Relaxed structures from a DFT study of these cases, among others:
- the reaction OH(surface) + HCl(g) → Cl(surface) + H2O(g) on a rearranged form of amorphous Al2O3 with OH, after replacing 0.9 OH per nm² by Cl
- the reaction OH(surface) + 1/2 Cl2(g) → Cl(surface) + 1/2 O2(g) + 1/2 H2(g) on a rearranged form of amorphous Al2O3 with OH, after replacing 0.9 OH per nm² by Cl
- the reaction OH(surface) + HCl(g) → Cl(surface) + H2O(g) on a rearranged form of amorphous Al2O3 with OH, after replacing 1.8 OH per nm² by Cl
- the reaction OH(surface) + 1/2 Cl2(g) → Cl(surface) + 1/2 O2(g) + 1/2 H2(g) on a rearranged form of amorphous Al2O3 with OH, after replacing 1.8 OH per nm² by Cl
- the reaction OH(surface) + HCl(g) → Cl(surface) + H2O(g) on a rearranged form of amorphous Al2O3 with OH, after replacing 3.6 OH per nm² by Cl
- the reaction OH(surface) + 1/2 Cl2(g) → Cl(surface) + 1/2 O2(g) + 1/2 H2(g) on a rearranged form of amorphous Al2O3 with OH, after replacing 3.6 OH per nm² by Cl
- the removal of one surface atom as AlCl3(g) on a rearranged form of amorphous Al2O3 with OH, after replacing 3.6 OH per nm² by Cl
- the reaction OH(surface) + HCl(g) → Cl(surface) + H2O(g) on a rearranged form of amorphous Al2O3 with OH, after replacing 5.4 OH per nm² by Cl

They can include metastable forms and reference structures, such as a clean host or a free molecule. Learned potentials proposed many of the starting structures, and made any amorphous part.

The surface at one coverage (Al36ClH13O60), relaxed in r2SCAN+rVV10 with the first 52 atoms held:
110
Lattice="10.3634 0 0 -0.0736 10.699 0 0 0 31" pbc="T T F"
H 0.559 4.656 2
H 9.607 0.713 2.199
H 5.632 10.403 2.731
O 0.467 5.129 2.828
O 9.748 10.666 2.761
H 9.216 6.821 3.071
O 5.081 10.394 3.52
H 5.85 3.325 3.611
H 1.074 0.032 3.696
O 8.667 6.339 3.703
O 9.895 2.857 3.856
O 7.309 9.059 3.923
O 7.394 1.112 4.008
O 5.21 2.731 4.013
O 2.407 3.369 4.13
Al 9.449 4.684 4.081
Al 1.776 5.05 4.104
O 2.843 6.349 4.106
Al 8.641 10.293 4.097
O 1.708 0.529 4.281
Al 1.059 2.227 4.485
Al 5.694 1.061 4.626
O 7.882 4.029 4.639
O 9.609 8.793 4.656
Al 8.473 2.212 4.85
Al 5.698 9.097 4.78
Al 8.071 7.672 4.858
O 3.776 9.044 5.201
Al 3.864 3.176 5.336
O 0.419 4.942 5.326
O 9.387 0.712 5.424
Al 3.141 7.388 5.432
O 4.031 1.361 5.509
O 6.329 7.542 5.528
Al 2.936 10.63 5.5
O 5.972 10.427 5.972
Al 6.879 4.149 6.114
O 0.801 2.328 6.245
O 5.134 4.168 6.174
Al 10.305 8.272 6.16
O 1.593 7.613 6.329
O 9.011 7.104 6.36
O 7.605 2.534 6.503
O 2.728 4.054 6.619
Al 0.226 0.58 6.739
O 4.096 6.629 6.674
Al 0.954 4.024 6.781
O 1.936 10.629 6.955
O 7.274 5.504 7.122
Al 5.875 6.843 7.183
O 9.971 9.604 7.252
Al 4.009 4.947 7.604
Al 5.992 10.048 7.666
Al 8.953 5.982 7.771
O 10.011 4.479 7.879
Al 8.019 1.765 8.027
Al 1.766 7.216 8.045
O 7.606 0.017 8.193
O 6.176 8.34 8.214
O 9.823 1.301 8.267
H 5.104 2.826 8.381
O 4.182 3.136 8.411
O 2.457 5.696 8.546
O 0.068 7.077 8.517
Al 2.735 10.359 8.498
O 4.534 10.529 8.611
O 5.205 5.755 8.667
Al 9.071 9.978 8.775
O 2.459 8.634 8.892
O 6.91 2.497 9.093
O 2.179 0.971 9.473
O 1.443 3.303 9.555
Al 10.234 4.345 9.673
O 8.688 5.621 9.672
O 8.57 8.465 9.662
Al 3.182 2.657 9.814
Al 0.457 1.648 9.906
Al 6.818 8.32 9.898
Al 2.329 5.345 10.286
Al 9.896 7.117 10.273
O 9.482 0.143 10.391
Al 4.951 5.643 10.407
Al 4.765 10.693 10.435
O 9.599 2.925 10.549
Al 6.186 2.719 10.623
O 6.427 9.969 10.645
O 4.671 1.742 10.694
O 3.62 4.25 10.687
O 0.649 5.618 10.687
Al 2.697 8.327 10.663
O 6.31 6.918 10.819
O 3.395 6.731 10.855
O 6.242 4.443 11.026
O 0.875 8.291 11.035
Al 7.598 5.665 11.132
H 0.481 9.158 11.223
O 3.547 9.725 11.161
Al 7.953 0.129 11.327
O 1.251 1.454 11.715
O 7.372 1.8 11.713
H 1.878 0.726 11.83
O 8.849 6.917 11.815
Al 8.764 2.841 12.073
H 8.616 7.703 12.326
O 8.367 4.534 12.444
H 0.658 1.598 12.516
H 9.074 5.042 12.865
Cl 8.293 9.815 13.2
O 9.763 2.138 13.307
H 9.402 1.48 13.906

The surface at one coverage (Al36ClH13O60), relaxed in r2SCAN+rVV10 with the first 52 atoms held:
110
Lattice="10.3634 0 0 -0.0736 10.699 0 0 0 31" pbc="T T F"
H 0.559 4.656 2
H 9.607 0.713 2.199
H 5.632 10.403 2.731
O 0.467 5.129 2.828
O 9.748 10.666 2.761
H 9.216 6.821 3.071
O 5.081 10.394 3.52
H 5.85 3.325 3.611
H 1.074 0.032 3.696
O 8.667 6.339 3.703
O 9.895 2.857 3.856
O 7.309 9.059 3.923
O 7.394 1.112 4.008
O 5.21 2.731 4.013
O 2.407 3.369 4.13
Al 9.449 4.684 4.081
Al 1.776 5.05 4.104
O 2.843 6.349 4.106
Al 8.641 10.293 4.097
O 1.708 0.529 4.281
Al 1.059 2.227 4.485
Al 5.694 1.061 4.626
O 7.882 4.029 4.639
O 9.609 8.793 4.656
Al 8.473 2.212 4.85
Al 5.698 9.097 4.78
Al 8.071 7.672 4.858
O 3.776 9.044 5.201
Al 3.864 3.176 5.336
O 0.419 4.942 5.326
O 9.387 0.712 5.424
Al 3.141 7.388 5.432
O 4.031 1.361 5.509
O 6.329 7.542 5.528
Al 2.936 10.63 5.5
O 5.972 10.427 5.972
Al 6.879 4.149 6.114
O 0.801 2.328 6.245
O 5.134 4.168 6.174
Al 10.305 8.272 6.16
O 1.593 7.613 6.329
O 9.011 7.104 6.36
O 7.605 2.534 6.503
O 2.728 4.054 6.619
Al 0.226 0.58 6.739
O 4.096 6.629 6.674
Al 0.954 4.024 6.781
O 1.936 10.629 6.955
O 7.274 5.504 7.122
Al 5.875 6.843 7.183
O 9.971 9.604 7.252
Al 4.009 4.947 7.604
Al 6.005 10.048 7.676
Al 8.951 5.973 7.774
O 10.01 4.468 7.884
Al 7.99 1.775 8.042
Al 1.746 7.204 8.043
O 9.792 1.356 8.197
O 6.194 8.345 8.235
O 7.617 0.015 8.27
H 5.146 2.874 8.393
O 4.21 3.146 8.391
O 2.444 5.69 8.542
O 0.046 7.065 8.524
Al 2.73 10.343 8.516
O 4.529 10.527 8.592
O 5.201 5.759 8.668
Al 9.092 9.907 8.776
O 2.437 8.618 8.874
O 6.92 2.562 9.107
O 2.231 1.016 9.492
O 1.454 3.293 9.525
Al 0.505 1.661 9.654
Al 10.204 4.311 9.685
O 8.689 5.589 9.681
O 8.569 8.475 9.714
Al 3.228 2.659 9.795
Al 6.81 8.36 9.95
O 10.059 10.673 10.179
Al 2.328 5.329 10.279
Al 9.899 7.085 10.295
Al 4.958 5.657 10.413
Al 4.689 10.692 10.423
O 9.648 2.781 10.496
Al 6.183 2.736 10.643
Al 2.688 8.285 10.648
O 4.676 1.746 10.671
O 3.615 4.232 10.678
O 0.642 5.562 10.7
O 3.403 6.703 10.85
O 6.328 6.919 10.825
O 6.303 9.942 10.756
O 0.888 8.214 11.03
H 0.583 9.137 10.971
H 9.575 10.491 11.046
O 6.223 4.461 11.056
Al 7.602 5.642 11.146
O 3.478 9.711 11.091
O 7.288 1.839 11.782
O 8.852 6.89 11.843
Al 8.819 2.696 12.039
Al 7.145 0.086 12.158
O 8.481 4.439 12.342
H 8.638 7.717 12.29
O 8.683 10.114 12.315
H 9.202 4.956 12.725
H 9.186 10.575 13.004
O 9.71 1.859 13.244
Cl 5.81 10.546 13.834
H 10.309 2.228 13.888

The surface at one coverage (Al36Cl2H12O59), relaxed in r2SCAN+rVV10 with the first 52 atoms held:
109
Lattice="10.3634 0 0 -0.0736 10.699 0 0 0 31" pbc="T T F"
H 0.559 4.656 2
H 9.607 0.713 2.199
H 5.632 10.403 2.731
O 0.467 5.129 2.828
O 9.748 10.666 2.761
H 9.216 6.821 3.071
O 5.081 10.394 3.52
H 5.85 3.325 3.611
H 1.074 0.032 3.696
O 8.667 6.339 3.703
O 9.895 2.857 3.856
O 7.309 9.059 3.923
O 7.394 1.112 4.008
O 5.21 2.731 4.013
O 2.407 3.369 4.13
Al 9.449 4.684 4.081
Al 1.776 5.05 4.104
O 2.843 6.349 4.106
Al 8.641 10.293 4.097
O 1.708 0.529 4.281
Al 1.059 2.227 4.485
Al 5.694 1.061 4.626
O 7.882 4.029 4.639
O 9.609 8.793 4.656
Al 8.473 2.212 4.85
Al 5.698 9.097 4.78
Al 8.071 7.672 4.858
O 3.776 9.044 5.201
Al 3.864 3.176 5.336
O 0.419 4.942 5.326
O 9.387 0.712 5.424
Al 3.141 7.388 5.432
O 4.031 1.361 5.509
O 6.329 7.542 5.528
Al 2.936 10.63 5.5
O 5.972 10.427 5.972
Al 6.879 4.149 6.114
O 0.801 2.328 6.245
O 5.134 4.168 6.174
Al 10.305 8.272 6.16
O 1.593 7.613 6.329
O 9.011 7.104 6.36
O 7.605 2.534 6.503
O 2.728 4.054 6.619
Al 0.226 0.58 6.739
O 4.096 6.629 6.674
Al 0.954 4.024 6.781
O 1.936 10.629 6.955
O 7.274 5.504 7.122
Al 5.875 6.843 7.183
O 9.971 9.604 7.252
Al 4.009 4.947 7.604
Al 8.876 5.896 7.681
Al 5.933 10.147 7.658
O 10.056 4.548 7.888
Al 8.116 1.856 8.065
Al 1.944 7.361 8.071
O 6.361 8.45 8.164
O 9.811 1.24 8.264
O 2.339 5.764 8.444
O 7.021 0.559 8.564
O 5.301 5.871 8.562
O 4.47 10.582 8.59
Al 2.637 10.461 8.665
O 0.269 7.583 8.84
O 2.845 8.549 9.03
Al 10.034 9.269 8.954
O 8.067 3.242 9.128
O 3.744 3.986 9.201
O 2.402 1.511 9.267
O 8.739 5.955 9.51
O 0.998 10.22 9.529
Al 0.649 1.258 9.664
Al 9.644 4.179 9.697
Al 6.939 8.561 9.865
Al 5.529 0.574 9.984
O 5.538 2.329 9.966
O 8.625 9.207 10.012
Al 2.464 4.956 10.069
Al 3.684 2.474 10.161
Al 5.21 5.855 10.268
O 0.106 2.745 10.37
O 0.709 5.218 10.418
Al 10.275 6.76 10.442
Al 7 3.12 10.564
O 6.512 7.097 10.715
Al 2.931 7.963 10.722
O 3.567 6.307 10.794
O 6.394 9.993 10.79
O 4.13 0.903 11.143
O 6.265 4.687 11.057
Al 7.752 5.748 11.09
O 2.781 3.574 11.322
O 1.201 7.799 11.307
Al 8.085 10.588 11.296
O 9.952 0.567 11.351
O 7.798 1.681 11.422
O 8.628 4.135 11.373
H 3.638 0.156 11.522
Al 9.399 2.5 11.791
O 9.059 6.805 11.829
O 3.622 9.065 11.832
H 0.144 0.03 11.928
H 2.17 3.337 12.027
H 4.557 9.083 12.051
H 8.847 7.621 12.324
H 1.148 7.762 12.269
Cl 8.29 9.512 13.198
Cl 0.028 2.628 13.667

The surface at one coverage (Al36Cl4H10O57), relaxed in r2SCAN+rVV10 with the first 52 atoms held:
107
Lattice="10.3634 0 0 -0.0736 10.699 0 0 0 31" pbc="T T F"
H 0.559 4.656 2
H 9.607 0.713 2.199
H 5.632 10.403 2.731
O 0.467 5.129 2.828
O 9.748 10.666 2.761
H 9.216 6.821 3.071
O 5.081 10.394 3.52
H 5.85 3.325 3.611
H 1.074 0.032 3.696
O 8.667 6.339 3.703
O 9.895 2.857 3.856
O 7.309 9.059 3.923
O 7.394 1.112 4.008
O 5.21 2.731 4.013
O 2.407 3.369 4.13
Al 9.449 4.684 4.081
Al 1.776 5.05 4.104
O 2.843 6.349 4.106
Al 8.641 10.293 4.097
O 1.708 0.529 4.281
Al 1.059 2.227 4.485
Al 5.694 1.061 4.626
O 7.882 4.029 4.639
O 9.609 8.793 4.656
Al 8.473 2.212 4.85
Al 5.698 9.097 4.78
Al 8.071 7.672 4.858
O 3.776 9.044 5.201
Al 3.864 3.176 5.336
O 0.419 4.942 5.326
O 9.387 0.712 5.424
Al 3.141 7.388 5.432
O 4.031 1.361 5.509
O 6.329 7.542 5.528
Al 2.936 10.63 5.5
O 5.972 10.427 5.972
Al 6.879 4.149 6.114
O 0.801 2.328 6.245
O 5.134 4.168 6.174
Al 10.305 8.272 6.16
O 1.593 7.613 6.329
O 9.011 7.104 6.36
O 7.605 2.534 6.503
O 2.728 4.054 6.619
Al 0.226 0.58 6.739
O 4.096 6.629 6.674
Al 0.954 4.024 6.781
O 1.936 10.629 6.955
O 7.274 5.504 7.122
Al 5.875 6.843 7.183
O 9.971 9.604 7.252
Al 4.009 4.947 7.604
Al 5.946 10.084 7.64
Al 8.881 5.885 7.68
O 10.002 4.467 7.864
Al 8.136 1.893 8.07
Al 1.935 7.337 8.058
O 6.396 8.428 8.197
O 9.811 1.245 8.274
O 2.329 5.737 8.427
O 6.979 0.606 8.521
O 5.284 5.878 8.57
O 4.495 10.559 8.628
Al 2.639 10.406 8.7
O 0.292 7.569 8.81
Al 10.042 9.23 8.942
O 2.85 8.531 8.997
O 7.902 3.205 9.186
O 3.758 3.981 9.178
O 2.488 1.394 9.532
O 8.766 5.961 9.454
O 0.986 10.21 9.481
Al 0.618 1.227 9.743
Al 9.52 4.226 9.721
Al 5.731 0.492 9.86
Al 7.001 8.448 9.932
O 8.669 9.165 10.028
Al 2.429 5.004 10.075
Al 3.636 2.583 10.159
O 0.024 2.757 10.336
Al 5.242 5.87 10.288
O 0.681 5.206 10.413
Al 10.176 6.725 10.405
O 5.315 2.051 10.463
Al 6.954 3.091 10.711
Al 2.872 7.982 10.7
O 3.555 6.349 10.772
O 6.503 7.039 10.806
O 6.479 9.96 10.77
O 6.118 4.593 11.095
O 2.747 3.607 11.331
O 1.157 7.776 11.269
O 10.025 0.557 11.351
O 7.826 1.621 11.439
O 8.528 4.096 11.438
Al 8.151 10.531 11.353
Al 9.396 2.511 11.814
Al 7.541 5.681 11.757
O 9.053 6.785 11.816
H 0.215 0.035 11.948
Cl 3.616 9.604 11.861
H 2.097 3.384 12.01
H 1.065 7.759 12.229
H 8.963 7.501 12.467
Cl 8.398 9.538 13.25
Cl 0.166 2.653 13.601
Cl 6.992 5.816 13.819

The surface at one coverage (Al36Cl4H10O57), relaxed in r2SCAN+rVV10 with the first 52 atoms held:
107
Lattice="10.3634 0 0 -0.0736 10.699 0 0 0 31" pbc="T T F"
H 0.559 4.656 2
H 9.607 0.713 2.199
H 5.632 10.403 2.731
O 0.467 5.129 2.828
O 9.748 10.666 2.761
H 9.216 6.821 3.071
O 5.081 10.394 3.52
H 5.85 3.325 3.611
H 1.074 0.032 3.696
O 8.667 6.339 3.703
O 9.895 2.857 3.856
O 7.309 9.059 3.923
O 7.394 1.112 4.008
O 5.21 2.731 4.013
O 2.407 3.369 4.13
Al 9.449 4.684 4.081
Al 1.776 5.05 4.104
O 2.843 6.349 4.106
Al 8.641 10.293 4.097
O 1.708 0.529 4.281
Al 1.059 2.227 4.485
Al 5.694 1.061 4.626
O 7.882 4.029 4.639
O 9.609 8.793 4.656
Al 8.473 2.212 4.85
Al 5.698 9.097 4.78
Al 8.071 7.672 4.858
O 3.776 9.044 5.201
Al 3.864 3.176 5.336
O 0.419 4.942 5.326
O 9.387 0.712 5.424
Al 3.141 7.388 5.432
O 4.031 1.361 5.509
O 6.329 7.542 5.528
Al 2.936 10.63 5.5
O 5.972 10.427 5.972
Al 6.879 4.149 6.114
O 0.801 2.328 6.245
O 5.134 4.168 6.174
Al 10.305 8.272 6.16
O 1.593 7.613 6.329
O 9.011 7.104 6.36
O 7.605 2.534 6.503
O 2.728 4.054 6.619
Al 0.226 0.58 6.739
O 4.096 6.629 6.674
Al 0.954 4.024 6.781
O 1.936 10.629 6.955
O 7.274 5.504 7.122
Al 5.875 6.843 7.183
O 9.971 9.604 7.252
Al 4.009 4.947 7.604
Al 5.914 10.048 7.637
Al 8.9 5.914 7.667
O 9.959 4.45 7.85
Al 1.962 7.3 8.039
Al 8.093 1.836 8.054
O 9.776 1.263 8.242
O 6.407 8.416 8.226
O 6.945 0.568 8.494
O 2.291 5.685 8.453
O 5.274 5.894 8.581
O 0.314 7.477 8.694
Al 2.6 10.42 8.715
O 4.483 10.524 8.653
Al 10.091 9.158 8.91
O 2.824 8.525 8.979
O 7.786 3.09 9.238
O 3.791 3.973 9.185
O 8.765 5.91 9.447
O 2.438 1.39 9.533
O 0.944 10.216 9.491
Al 9.278 4.153 9.626
Al 0.481 1.227 9.787
Al 5.743 0.442 9.87
Al 7.104 8.415 9.958
O 8.86 8.59 10
Al 3.606 2.551 10.137
Al 2.51 5.016 10.093
O 0.051 2.916 10.249
Al 5.246 5.915 10.304
Al 9.965 6.968 10.385
O 5.278 1.996 10.474
O 0.786 5.467 10.652
Al 2.815 8.012 10.697
O 6.727 10.013 10.737
Al 6.84 3.078 10.813
O 3.549 6.391 10.772
O 6.516 7.042 10.849
O 6.049 4.607 11.141
O 9.741 0.728 11.165
O 1.081 7.964 11.236
O 2.731 3.609 11.313
O 8.498 4.125 11.378
H 0.611 5.155 11.555
Al 8.165 0.094 11.681
Al 9.381 2.51 11.738
H 0.822 8.765 11.714
O 7.63 1.801 11.812
Al 7.501 5.654 11.83
Cl 3.756 9.621 11.753
O 9.051 6.672 11.928
H 2.097 3.346 12.002
H 9 7.357 12.611
Cl 0.309 2.91 13.411
Cl 8.373 9.555 13.382
Cl 6.936 5.74 13.884

The surface at one coverage (Al36Cl6H8O55), relaxed in r2SCAN+rVV10 with the first 52 atoms held:
105
Lattice="10.3634 0 0 -0.0736 10.699 0 0 0 31" pbc="T T F"
H 0.559 4.656 2
H 9.607 0.713 2.199
H 5.632 10.403 2.731
O 0.467 5.129 2.828
O 9.748 10.666 2.761
H 9.216 6.821 3.071
O 5.081 10.394 3.52
H 5.85 3.325 3.611
H 1.074 0.032 3.696
O 8.667 6.339 3.703
O 9.895 2.857 3.856
O 7.309 9.059 3.923
O 7.394 1.112 4.008
O 5.21 2.731 4.013
O 2.407 3.369 4.13
Al 9.449 4.684 4.081
Al 1.776 5.05 4.104
O 2.843 6.349 4.106
Al 8.641 10.293 4.097
O 1.708 0.529 4.281
Al 1.059 2.227 4.485
Al 5.694 1.061 4.626
O 7.882 4.029 4.639
O 9.609 8.793 4.656
Al 8.473 2.212 4.85
Al 5.698 9.097 4.78
Al 8.071 7.672 4.858
O 3.776 9.044 5.201
Al 3.864 3.176 5.336
O 0.419 4.942 5.326
O 9.387 0.712 5.424
Al 3.141 7.388 5.432
O 4.031 1.361 5.509
O 6.329 7.542 5.528
Al 2.936 10.63 5.5
O 5.972 10.427 5.972
Al 6.879 4.149 6.114
O 0.801 2.328 6.245
O 5.134 4.168 6.174
Al 10.305 8.272 6.16
O 1.593 7.613 6.329
O 9.011 7.104 6.36
O 7.605 2.534 6.503
O 2.728 4.054 6.619
Al 0.226 0.58 6.739
O 4.096 6.629 6.674
Al 0.954 4.024 6.781
O 1.936 10.629 6.955
O 7.274 5.504 7.122
Al 5.875 6.843 7.183
O 9.971 9.604 7.252
Al 4.009 4.947 7.604
Al 5.939 10.043 7.628
Al 8.897 5.885 7.693
O 9.999 4.423 7.89
Al 1.953 7.331 8.029
Al 8.126 1.885 8.072
O 9.836 1.33 8.238
O 6.358 8.409 8.228
O 2.344 5.731 8.383
O 7.013 0.547 8.49
O 5.268 5.846 8.576
O 4.501 10.548 8.634
O 0.313 7.481 8.679
Al 2.62 10.411 8.704
Al 10.063 9.147 8.928
O 2.784 8.569 8.99
O 7.888 3.132 9.257
O 3.66 4.005 9.289
O 2.472 1.445 9.426
O 8.694 5.887 9.453
Al 0.64 1.321 9.634
O 0.885 10.278 9.556
Al 5.788 0.453 9.823
Al 9.47 4.207 9.791
O 8.79 8.551 9.902
Al 2.347 5.09 10.043
Al 7.068 8.413 9.966
Al 3.661 2.539 10.173
Al 5.168 5.895 10.298
O 5.347 2.019 10.397
O 0.608 5.229 10.394
Al 9.991 6.829 10.352
O 10.254 2.57 10.578
Al 2.762 8.033 10.714
Al 6.894 3.123 10.756
O 3.464 6.401 10.755
O 6.425 7.052 10.845
O 6.592 9.98 10.805
O 6.031 4.608 11.115
O 1.041 7.834 11.21
O 8.459 4.166 11.451
O 7.68 1.779 11.741
Al 7.438 5.722 11.798
H 0.692 8.55 11.766
Cl 3.564 9.698 11.768
Cl 2.735 3.408 11.938
O 8.982 6.744 11.876
Al 9.24 2.675 12.064
Al 7.515 0.069 12.212
Cl 9.57 10.327 12.357
H 9.337 6.789 12.768
Cl 6.926 5.788 13.868
Cl 10.07 2.752 13.964
Cl 6.387 10.399 13.967
